Calculated properties

- two-atom system of uncharged Na and As in free space, lowest electronic state found, spin-unrestricted: scalar-relativistic r²SCAN net number of unpaired electrons at 0.2 Å 2, net number of unpaired electrons at 0.25 Å 0.00, net number of unpaired electrons at 0.3 Å 0.00, net number of unpaired electrons at 0.35 Å 0.00, net number of unpaired electrons at 0.4 Å 0.00, net number of unpaired electrons at 0.45 Å 0.00
- two-atom system of uncharged Be and Ir in free space, lowest electronic state found, the interaction energy over the bare nuclei's repulsion: scalar-relativistic r²SCAN (remark: not checked against measurements) ratio of the interatomic potential to the unscreened nuclear Coulomb repulsion at 0.15 Å 0.303, ratio of the interatomic potential to the unscreened nuclear Coulomb repulsion at 0.2 Å 0.223, ratio of the interatomic potential to the unscreened nuclear Coulomb repulsion at 0.25 Å 0.170, ratio of the interatomic potential to the unscreened nuclear Coulomb repulsion at 0.3 Å 0.134, ratio of the interatomic potential to the unscreened nuclear Coulomb repulsion at 0.35 Å 0.106, ratio of the interatomic potential to the unscreened nuclear Coulomb repulsion at 0.4 Å 0.0848
- substitutional silicon on the carbon site in the vicinity of the polar-face 4H-SiC/SiO$_{2}$ interface, 0.4 Å into the 4H-SiC from interface 2, the C face, (000-1), of 4H-SiC against SiO2, at a site bonded to 4 Si: HSE06 (remark: one site in one model) net magnetic moment (spin only) in charge state -2 0.00 μB, nearest-neighbour distance of the Si atom (Si–Si), q = -2 2.205 Å, intrinsic atomic orbital charge, Si atom, q = -2 -0.36 e
- Σ53 (720)[001] symmetric tilt grain boundary in diamond-cubic Si: r2SCAN minimum Si-Si separation 2.29 Å
- non-crystalline Si$_{3}$N$_{4}$ with 4.3 surface NH$_{2}$ and 4.3 surface NH per square nanometer, reaction N-H* + SiHCl3 → N-SiHCl2* + HCl, 1.16 nm² cell, gas at 10 Pa: transition-state theory on rev-vdW-DF2//r²SCAN+rVV10 (remark: this method missed its lab check on sticking probabilities; includes a surface proton's move; its edge-sharing tetrahedra may be unusually reactive; one patch of a glass that a learned potential made; the slab has a lower form) Arrhenius activation energy of the surface reaction starting from the adsorbed state at 250 °C 0.44 eV, log10 of the rate constant from the adsorbed state in s⁻¹ at 250 °C 8.5
- reduced-density amorphous InGaZnO$_{4}$ (ρ = 5.24 g cm⁻³), 11 non-hydroxyl O atoms (those within 4 Å of the defect) at interstitial H (charge -1; as a hydroxyl; nearest metals Zn at 2.7 Å, In at 2.7 Å, Ga at 3.0 Å, Ga at 3.1 Å and In at 3.2 Å): r2SCAN (remark: not checked against measurements; a learned potential made the glass; metals trap two of the electrons, and in HSE06 such forms are almost never as stable as charge +1; includes a lasting rearrangement of the glass; without the cell's charged background, about 0.2 eV higher per unit of positive charge) mean O 1s ΔBE (initial state, same atoms, defective minus defect-free) 0.01 eV
- w-aluminium nitride, $\mathrm{B_{Al}}$-$\mathrm{O_{N}}$ pair, charge +1, atom: N with 1 B at 1.53 Å and 3 Al at 1.96 to 1.98 Å, 1.5 Å from the defect: PBEsol ΔSCF on r²SCAN geometries (remark: such values missed their lab check) ΔE$_{B}$(N 1s) relative to the perfect crystal 1.25 eV
- AlBr adsorbed on the Mo (111) facet: r²SCAN+rVV10//rev-vdW-DF2 (remark: the same calculation in rev-vdW-DF2 missed its lab check; some starts fell apart, so it may be short-lived) chemisorption or physisorption energy (negative if bound) -4.26 eV, formation energy referenced to solid Al and gas-phase HBr and H$_{2}$ -3.51 eV